Calculated properties

[TM] AuAg2Sn2 in Pmma: average DOS within approximately ±0.2 eV of the Fermi level = 0.331 states/eV per atom